DFT-r2SCAN gives KAuP2 (C2/c, no. 15) a per-atom electron population of the occupied K(3p) states of 6.0, a K 3p-band center vs. VBM (occupied states) of -15.03 eV, a per-atom electron population of the occupied Au(5d) states of 9.6, an Au 5d-band center vs. VBM (occupied states) of -4.47 eV, a per-atom electron population of the occupied P(3p) states of 3.7 and a P 3p-band center vs. VBM (occupied states) of -3.76 eV.
DFT-r2SCAN gives YMg6Ti (P4/mmm, no. 123) a per-atom electron population of the occupied Y(4d) states of 3.1, an E_F-referenced center of mass of the occupied Y 4d partial DOS of -1.21 eV, a per-atom electron population of the occupied Ti(3d) states of 3.3 and an E_F-referenced center of mass of the occupied Ti 3d partial DOS of -1.02 eV.
r²SCAN+rVV10 predicts that NaPb2YBr8 (P2/m) has a per-atom electron population of the occupied Pb(6s) states of 2.0, a Pb 6s-band center vs. VBM (occupied states) of -6.37 eV, a per-atom electron population of the occupied Pb(6p) states of 1.3, a per-atom electron population of the occupied Y(4d) states of 1.6, a per-atom electron population of the occupied Br(4p) states of 5.4 and a Br 4p-band center vs. VBM (occupied states) of -1.64 eV.
DFT-r2SCAN predicts that Zr2Ti2Co2In5 (P2/m, no. 10) has a per-atom electron population of the occupied In(5s) states of 1.1, an E_F-referenced center of mass of the occupied In 5s partial DOS of -6.00 eV, a per-atom electron population of the occupied In(5p) states of 2.3 and an E_F-referenced center of mass of the occupied In 5p partial DOS of -3.07 eV.
DFT-r2SCAN gives NiIr3Ga3 (Cmmm, no. 65) a per-atom electron population of the occupied Ga(4p) states of 2.2 and an E_F-referenced center of mass of the occupied Ga 4p partial DOS of -4.63 eV.
r²SCAN+rVV10 gives RbAuTe (P63/mmc, no. 194) a per-atom electron population of the occupied Te(5p) states of 4.8 and an E_F-referenced center of mass of the occupied Te 5p partial DOS of -3.11 eV.
DFT-r2SCAN gives Hf6CuSn2 (P-62m) a per-atom electron population of the occupied Sn(5p) states of 3.0 and an E_F-referenced center of mass of the occupied Sn 5p partial DOS of -2.86 eV.
DFT-r2SCAN gives Ba2Au3GaSn4 (P-4m2, no. 115) a per-atom electron population of the occupied Ba(5p) states of 6.0, an E_F-referenced center of mass of the occupied Ba 5p partial DOS of -13.83 eV, a per-atom electron population of the occupied Au(5d) states of 9.7, an E_F-referenced center of mass of the occupied Au 5d partial DOS of -4.87 eV, a per-atom electron population of the occupied Ga(4s) states of 1.3 and an E_F-referenced center of mass of the occupied Ga 4s partial DOS of -6.12 eV.
DFT-r2SCAN gives La8CoIr2 (C2/m) a per-atom electron population of the occupied Ir(5d) states of 7.9 and an E_F-referenced center of mass of the occupied Ir 5d partial DOS of -2.94 eV.
DFT-r2SCAN predicts that FeCo4Zn2 (Cmmm, no. 65) has a per-atom electron population of the occupied Fe(3d) states of 6.7, an E_F-referenced center of mass of the occupied Fe 3d partial DOS of -3.33 eV, a per-atom electron population of the occupied Co(3d) states of 7.8, an E_F-referenced center of mass of the occupied Co 3d partial DOS of -2.98 eV, a per-atom electron population of the occupied Zn(3d) states of 10 and an E_F-referenced center of mass of the occupied Zn 3d partial DOS of -7.45 eV.
DFT-r2SCAN gives YScAs (I4/mmm) a per-atom electron population of the occupied Y(4d) states of 2.1, an E_F-referenced center of mass of the occupied Y 4d partial DOS of -2.23 eV, a per-atom electron population of the occupied Sc(3d) states of 2.0, an E_F-referenced center of mass of the occupied Sc 3d partial DOS of -1.52 eV, a per-atom electron population of the occupied As(4s) states of 1.5 and an E_F-referenced center of mass of the occupied As 4s partial DOS of -11.55 eV.
DFT-r2SCAN gives BaPtCuIn5 (Imm2, no. 44) a per-atom electron population of the occupied In(5s) states of 1.2, an E_F-referenced center of mass of the occupied In 5s partial DOS of -5.67 eV, a per-atom electron population of the occupied In(5p) states of 2.2 and an E_F-referenced center of mass of the occupied In 5p partial DOS of -3.30 eV.
r²SCAN+rVV10 gives (NO2)BF4 (P21/c, no. 14) a per-atom electron population of the occupied F(2p) states of 5.6 and a F 2p-band center vs. VBM (occupied states) of -1.67 eV.
DFT-r2SCAN predicts that NiPd14Te (Amm2) has a per-atom electron population of the occupied Te(5p) states of 3.7 and an E_F-referenced center of mass of the occupied Te 5p partial DOS of -5.81 eV.
DFT-r2SCAN predicts that Sr2Rh4BiSb3 (P-4m2, no. 115) has a per-atom electron population of the occupied Sb(5s) states of 1.6, an E_F-referenced center of mass of the occupied Sb 5s partial DOS of -10.07 eV, a per-atom electron population of the occupied Sb(5p) states of 3.6 and an E_F-referenced center of mass of the occupied Sb 5p partial DOS of -3.67 eV.
r²SCAN+rVV10 gives Cs2Cu2NbTe4 (C222, no. 21) a per-atom electron population of the occupied Te(5s) states of 1.8, an E_F-referenced center of mass of the occupied Te 5s partial DOS of -12.19 eV, a per-atom electron population of the occupied Te(5p) states of 4.7 and an E_F-referenced center of mass of the occupied Te 5p partial DOS of -3.64 eV.
DFT-r2SCAN predicts that RbTlBe2F6 (Imma, no. 74) has a per-atom electron population of the occupied Rb(4p) states of 5.9, a Rb 4p-band center vs. VBM (occupied states) of -7.93 eV, a per-atom electron population of the occupied Tl(6s) states of 1.8, a Tl 6s-band center vs. VBM (occupied states) of -1.67 eV, a per-atom electron population of the occupied Tl(6p) states of 0.4 and a Tl 6p-band center vs. VBM (occupied states) of -3.05 eV.
DFT-r2SCAN predicts that Ba2Zn3Ga4Sn (P-4m2, no. 115) has a per-atom electron population of the occupied Ga(4p) states of 2.8, an E_F-referenced center of mass of the occupied Ga 4p partial DOS of -2.50 eV, a per-atom electron population of the occupied Sn(5s) states of 1.3, an E_F-referenced center of mass of the occupied Sn 5s partial DOS of -7.66 eV, a per-atom electron population of the occupied Sn(5p) states of 2.9 and an E_F-referenced center of mass of the occupied Sn 5p partial DOS of -3.43 eV.
DFT-r2SCAN gives AuSb2P (Cm, no. 8) a per-atom electron population of the occupied Au(5d) states of 9.6, an E_F-referenced center of mass of the occupied Au 5d partial DOS of -5.08 eV, a per-atom electron population of the occupied Sb(5s) states of 1.8, an E_F-referenced center of mass of the occupied Sb 5s partial DOS of -9.27 eV, a per-atom electron population of the occupied Sb(5p) states of 3.1 and an E_F-referenced center of mass of the occupied Sb 5p partial DOS of -3.67 eV.
DFT-r2SCAN gives Ti3InN (C2/m, no. 12) a per-atom electron population of the occupied Ti(3d) states of 2.8, an E_F-referenced center of mass of the occupied Ti 3d partial DOS of -1.83 eV, a per-atom electron population of the occupied In(5s) states of 1.2, an E_F-referenced center of mass of the occupied In 5s partial DOS of -6.20 eV, a per-atom electron population of the occupied In(5p) states of 2.5 and an E_F-referenced center of mass of the occupied In 5p partial DOS of -2.76 eV.
r²SCAN+U gives BaMn(PO4)ClF (P21/c) a per-atom electron population of the occupied Ba(5p) states of 6.0, a Ba 5p-band center vs. VBM (occupied states) of -10.48 eV, a per-atom electron population of the occupied Mn(3d) states of 4.9, a Mn 3d-band center vs. VBM (occupied states) of -3.66 eV, a per-atom electron population of the occupied P(3p) states of 1.0 and a P 3p-band center vs. VBM (occupied states) of -5.78 eV.
DFT-r2SCAN predicts that BaPtGe (Pnma, no. 62) has a per-atom electron population of the occupied Ge(4p) states of 3.3 and an E_F-referenced center of mass of the occupied Ge 4p partial DOS of -2.47 eV.
DFT-r2SCAN gives LaYPd5Ge2 (P4/mmm) a per-atom electron population of the occupied Pd(4d) states of 9.3, an E_F-referenced center of mass of the occupied Pd 4d partial DOS of -3.30 eV, a per-atom electron population of the occupied Ge(4s) states of 1.3, an E_F-referenced center of mass of the occupied Ge 4s partial DOS of -9.56 eV, a per-atom electron population of the occupied Ge(4p) states of 3.0 and an E_F-referenced center of mass of the occupied Ge 4p partial DOS of -3.57 eV.
DFT-r2SCAN predicts that ordered Rb0.5K0.5GaF4 (I-4, no. 82) has a per-atom electron population of the occupied Rb(4p) states of 6.0, a Rb 4p-band center vs. VBM (occupied states) of -5.65 eV, a per-atom electron population of the occupied K(3p) states of 6.0, a K 3p-band center vs. VBM (occupied states) of -8.47 eV, a per-atom electron population of the occupied Ga(4s) states of 0.4 and a Ga 4s-band center vs. VBM (occupied states) of -3.80 eV.